Computed values

At the MS0 level, TaTi2Al4 (I4/mmm) shows an average DOS within approximately ±0.2 eV of the Fermi level of 0.527 states/eV per atom. According to DFT (r2SCAN), Al$_4$Ti (R-3m) has an a-axis lattice constant of 2.911 Å, a unit cell dimension c of 33.42 Å, a crystallographic density D$_x$ of 3.165 g/cm³ and a mean nearest-neighbour (NN) spacing of 2.777 Å. According to DFT (PBEsol), η-manganese(II) nitride ((001)-plane biaxial strain: +3%) has a net magnetic moment μ of 0.00 μB per atom. At the r2SCAN+rVV10 level, InFe$_8$ (I4/mmm) shows an average DOS within approximately ±0.2 eV of the Fermi level of 0.702 states/eV per atom, an electron spin polarization in an energy window around E$_F$ of -52.40 % and a maximum spin magnetic moment on a single atom of 2.850 Bohr magnetons. According to DFT (PBEsol), Al$_3$Ga$_2$PSb$_4$ (R3m) (sheared by +3% between the [0001] and [11-20] axes) (remark: doubtful: the gap is so narrow that the bands may be crossed or inverted) has a calculated bandgap energy of 0.02 eV. At the DFT (r2SCAN) level, CdPb$_3$S$_2$Se$_2$ (R-3m) shows a harmonic average of the effective mass of holes over crystal directions of 0.336 m_0. According to DFT (LDA), LaOH (F-43m) has a heat of formation of -2.42 eV/atom. At the SCAN+rVV10 level, NiZrGe (P-62m) shows an average DOS within approximately ±0.2 eV of the Fermi level of 0.473 states/eV per atom. According to PBEsol+SOC, PdCaAs (P-6m2) (remark: doubtful: it includes the strain energy of another functional's geometry) has a heat of formation of -0.96 eV/atom. At the DFT (PBEsol) level, Ca2Cd3Se4Te (Cm) shows a lowest zone-center optical phonon frequency (negative if imaginary) of 28.47 cm^-1. According to hybrid DFT (HSE06), PdAuNb (Cmme) has a heat of formation of -0.16 eV/atom. According to HISS, Zn$_2$SnCdTe$_4$ (C2/m) ((010)-plane biaxial strain: +3%) (remark: doubtful: this method may have relaxed the cell to another structure than the given one; without LO-TO splitting) has an ω$_{max}$(Γ) of 153 cm^-1. At the DFT (PBEsol) level, SnGe$_2$ (Imm2) shows a lowest zone-center optical phonon frequency (negative if imaginary) of 53.07 cm^-1. At the DFT (PBEsol) level, LaY$_2$Mg$_3$ (P4/mmm) (remark: without LO-TO splitting) shows an ω$_{max}$(Γ) of 224 cm^-1. At the HSE06+D3 level, ordered GaTe$_{0.5}$S$_{0.5}$ (P6$_3$mc) (external pressure of 1 GPa) shows an a-axis lattice constant of 3.820 Å, a unit cell dimension c of 16.15 Å, a crystallographic density D$_x$ of 4.869 g/cm³, a mean nearest-neighbour (NN) spacing of 2.460 Å, a shortest S–neighbor distance in the first coordination shell of 2.404 Å and a maximum first-shell bond length around sulfur of 2.404 Å. According to DFT (r2SCAN), MgTaN2 (I41/amd) has an a-axis lattice constant of 4.288 Å, a unit cell dimension c of 8.842 Å, a crystallographic density D$_x$ of 9.530 g/cm³ and a mean nearest-neighbour (NN) spacing of 2.144 Å. According to DD-RSH-CAM+SOC, aluminium vanadate (P2/c) has a calculated bandgap energy of 3.67 eV. At the DFT (r2SCAN) level, CsAuZnTe2 (Cmme) shows an average volume per atom of 35.1 A^3/atom. According to DFT (LDA), B1 aluminum nitride (sheared by +1.2% between the [110] and [001] axes) has a calculated bandgap energy of 4.49 eV. Measurements on unstrained AlN (hexagonal, P63mc) find a band gap of 6.3 eV. According to DFT (r2SCAN), AlIn$_3$As$_2$Sb$_2$ (Pmm2) (+3% [010] uniaxial strain) has an a-axis lattice constant of 4.393 Å, a b of 4.550 Å, a unit cell dimension c of 12.24 Å, a crystallographic density D$_x$ of 5.191 g/cm³, a mean nearest-neighbour (NN) spacing of 2.674 Å and a shortest Sb–neighbor distance in the first coordination shell of 2.695 Å. At the DFT (PBEsol) level, Al$_3$Cu$_2$PdZr$_3$ (P-62m) shows an elastic modulus C$_{33}$ of 203.7 GPa, an elastic modulus C$_{44}$ of 99.05 GPa, a Poisson's ratio (Hill) of 0.275, a longitudinal wave speed c$_L$ in a polycrystal of 6.004 km s⁻¹, a speed of sound (shear waves, polycrystal) of 3.347 km s⁻¹ and an elastic Debye temperature θ$_D$ of 435.1 K. According to DFT (PBEsol), Li$_2$Cs$_2$SeTe (P4mm) (remark: doubtful) has an electron effective mass m* of 0.58 m_0. At the PET-MAD-S 1.6 (machine-learned potential) level, Al$_3$CuRu$_2$W$_2$ (P4mm) shows a Hill-averaged shear modulus G$_H$ of 66.86 GPa, a Young's modulus E in the Hill approximation of 177.2 GPa, an elastic modulus C$_{11}$ of 192.8 GPa, an elastic modulus C$_{12}$ of 139.0 GPa, an elastic modulus C$_{13}$ of 156.3 GPa and an elastic modulus C$_{33}$ of 263.8 GPa. At the DFT (r2SCAN) level, Ru4As6BiP (Cm) (remark: doubtful) shows a harmonic average of the effective mass of holes over crystal directions of 0.289 m_0.